Simulation summary

crystal & case & theory & remark & result \\
\hline
the gas-phase reaction ZrBr4 + NH3 → ZrBr3(NH2) + HBr & - & r2SCAN-D4//PBE0-D3(BJ) & not checked against measurements & 298 K reaction enthalpy 81.0 kJ/mol \\
reaction SiCl(CH$_{3}$)$_{3}$(g) + Si$_{2}$H$_{6}$(g) → CH$_{3}$SiCl(CH$_{3}$)SiH$_{3}$(g) + SiH$_{3}$CH$_{3}$(g) & - & PBE0-D3(BJ)//ωB97X-D3(BJ) & not checked against measurements & ΔH$_{r}$(T = 298 K) 14.4 kJ/mol \\
the gas-phase reaction MgBr2 + H2O → MgBr(OH) + HBr & - & ωB97M-V//PBE0-D3(BJ) & not checked against measurements & 298 K reaction enthalpy 80.1 kJ/mol; Gibbs energy change on reaction at 298 K and 1 bar 75 kJ/mol; Gibbs energy change on reaction at 500 K and 1 bar 71 kJ/mol; Gibbs energy change on reaction at 700 K and 1 bar 67 kJ/mol \\
gas-phase reaction AlMe2(NiPr2) → AlHMe2 + iPrN=CMe2 & - & CCSD(T)//PBE0-D3(BJ) & not checked against measurements & 298 K reaction enthalpy 157.5 kJ/mol \\
gas-phase reaction HfI4 + Si(CH3)(OSiH3)3 → Hf(CH3)I3 + SiI(OSiH3)3 & second reactant: a molecular model of a methyl; surface modeled: a low-k organosilicate & ωB97M-V//ωB97X-D3(BJ) & not checked against measurements & ΔH$_{r}$(T = 298 K) 100.0 kJ/mol; Gibbs free energy of reaction at 100 °C and 1 bar 86.8 kJ/mol; Gibbs free energy of reaction at 200 °C and 1 bar 83.1 kJ/mol; Gibbs free energy of reaction at 300 °C and 1 bar 79.4 kJ/mol; Gibbs free energy of reaction at 400 °C and 1 bar 75.5 kJ/mol \\
gas-phase reaction InCl2(OtBu) → InCl2(OH) + Me2C=CH2 & - & PBE0-D3(BJ) & not checked against measurements & 298 K reaction enthalpy 68.8 kJ/mol; molar reaction entropy Δ_rS_m at 298 K and 1 bar 188 J/(mol K) \\
gas-phase reaction Hf(NiPr2)4 → Hf(NHiPr)(NiPr2)3 + propene & - & PBE0-D3(BJ) & not checked against measurements & 298 K reaction enthalpy 31.7 kJ/mol; molar reaction entropy Δ_rS_m at 298 K and 1 bar 212 J/(mol K) \\
gas-phase reaction Al(N(CH3)2)2I → Al(N(CH3)2)(CH3N)I + CH3 & - & r2SCAN-D4//PBE0-D3(BJ) & not checked against measurements & ΔH$_{r}$(T = 298 K) 324.4 kJ/mol \\
reaction MoBr$_{4}$(g) + SiH$_{4}$(g) → Mo(SiH$_{3}$)Br$_{3}$(g) + HBr(g) & - & r2SCAN-D4//ωB97X-D3(BJ) & not checked against measurements & ΔH$_{r}$(T = 298 K) 99.0 kJ/mol \\
gas-phase reaction WO2Br2 + NH3 → WO2Br(NH2) + HBr & - & PBE0-D3(BJ) & not checked against measurements & 298 K reaction enthalpy 35.5 kJ/mol; molar reaction entropy Δ_rS_m at 298 K and 1 bar 1 J/(mol K) \\
gas-phase silylation Ta((CH3)3CN)(N(CH3)2)3 + SiH4 → Ta((CH3)3CN)(N(CH3)2)2(SiH3) + HN(CH3)2 & - & ωB97M-V//ωB97X-D3(BJ) & not checked against measurements & ΔH$_{r}$(T = 298 K) 80.6 kJ/mol; Gibbs free energy of reaction at 100 °C and 1 bar 59.9 kJ/mol; Gibbs free energy of reaction at 200 °C and 1 bar 54.5 kJ/mol; Gibbs free energy of reaction at 300 °C and 1 bar 49.1 kJ/mol; Gibbs free energy of reaction at 400 °C and 1 bar 43.7 kJ/mol \\
metathesis reaction NbI$_{5}$ + AlH$_{3}$ → NbHI$_{4}$ + AlH$_{2}$I in the gas phase & - & PW6B95-D3(BJ)//ωB97X-D3(BJ) & not checked against measurements & ΔH$_{r}$(T = 298 K) -59.3 kJ/mol \\